At the r²SCAN level, BaEuO2 (R-3m) (remark: the magnetic order is undecided) shows a magnetic moment of 0.00 μB per atom.
According to r2SCAN+rVV10, Eu11Zn6Sb12 (No. 12) (remark: the magnetic order is undecided) has a magnetic moment of 2.65 μB per atom.
According to r2SCAN+U, V2P3O10 (P21/m) has a magnetic moment of 0.00 μB per atom.
At the r2SCAN+rVV10 level, KTb2CuS4 (No. 63) (remark: 4f moments left out) shows a magnetic moment of 0.00 μB per atom.
According to r2SCAN+U+rVV10, MnSnI4 (No. 13) has a magnetic moment of 0.00 μB per atom.
According to r2SCAN+rVV10, Li5InSe4 (Pmmn) has a magnetic moment of 0.00 μB per atom.
According to r²SCAN, La32GeN31 (Pm-3m) has a magnetic moment of 0.00 μB per atom.
At the r²SCAN level, L21 Ru2NbGa shows a magnetic moment of 0.00 μB per atom.
At the r2SCAN+rVV10 level, glaserite-type K3ScV2O8 shows a magnetic moment of 0.00 μB per atom.
According to r2SCAN+rVV10, La4PS3 (No. 139) has a magnetic moment of 0.00 μB per atom.
At the r2SCAN+rVV10 level, Pu2PCl2 (R-3m) shows a magnetic moment of 0.00 μB per atom.
According to r2SCAN+rVV10, Ag2HgSiSe3S (No. 31) has a magnetic moment of 0.00 μB per atom.
According to r2SCAN+rVV10, Ge4Te3S (P2/c) has a magnetic moment of 0.00 μB per atom.
At the r²SCAN level, UCo6Ge6 (No. 191) shows a magnetic moment of 0.22 μB per atom.
According to r²SCAN, Ta7B4C4 (No. 71) has a magnetic moment of 0.00 μB per atom.
According to HSE, CuAu-ordered InAlAs2 (P-4m2) has a magnetic moment of 0.00 μB per atom.
At the r²SCAN level, Cu2Au2Zn7 (C2/m) shows a magnetic moment of 0.00 μB per atom.
At the r²SCAN level, Y4GaTe3 (No. 65) shows a magnetic moment of 0.00 μB per atom.
According to r²SCAN, ScCrTeO6 (No. 150) (remark: the magnetic order is undecided) has a magnetic moment of 0.11 μB per atom.
According to r²SCAN, CuGa7Si8O28 (No. 1) has a magnetic moment of 0.00 μB per atom.
According to B3LYP, Y8TiV7O32 (No. 82) (remark: the magnetic order is undecided) has a magnetic moment of 0.02 μB per atom.
At the r²SCAN level, Fe64PdSi63 (No. 221) (remark: the magnetic order is undecided) shows a magnetic moment of 0.00 μB per atom.
According to r²SCAN, Fe2Co2In (R-3m) has a magnetic moment of 1.82 μB per atom.
According to r²SCAN, TiWB (No. 69) has a magnetic moment of 0.00 μB per atom.
At the r²SCAN level, Ni6SiAs (No. 123) shows a magnetic moment of 0.00 μB per atom.
According to r²SCAN, BaSiO3 (No. 14) has a magnetic moment of 0.00 μB per atom.
At the r²SCAN level, KAu3Sn3 (Pmmn) shows a magnetic moment of 0.00 μB per atom.
At the r2SCAN+rVV10 level, Hf5Si3N (No. 193) shows a magnetic moment of 0.00 μB per atom.
According to r²SCAN, HfZr7V16O56 (R-3) has a magnetic moment of 0.00 μB per atom.
According to HSE06+D3, Ga7AlAs8 (F-43m) has a magnetic moment of 0.00 μB per atom.
At the HSE06+D3 level, NaInS2 (No. 166) shows a magnetic moment of 0.00 μB per atom.
According to r²SCAN, Sc3PtZn2 (No. 164) has a magnetic moment of 0.00 μB per atom.